formula	space group	case	theory	tensile surface stress τ averaged over in-plane directions [N/m]
MnCuSb	F-43m	(110) surface, ending in MnCuSb over MnCuSb	r2SCAN	1.2
Li5In4	P-3m1	(0001) surface, ending in Li over In	r2SCAN	0.3
Cu2MgSiSe4	Pmn21	(110) surface, ending in MgSe over CuSe	r2SCAN	-0.3
Ti3CO3	P21/m	(100) surface, ending in TiO2 over Ti	r2SCAN	-0.7
(20-1) BaNiIn surface	C2/m, #12	Ba termination above In	r2SCAN	-0.2
(110) Sn2SiS4 surface	P21/c, #14	Sn termination above S	r2SCAN+rVV10	0.1
GdZnTl	P63/mmc	(10-10) surface, ending in ZnTl over 2 Gd	r2SCAN	2.2
(110) PdSn3 surface	Cmce, #64	a half-occupied layer of Sn termination above Pd	r2SCAN	0.2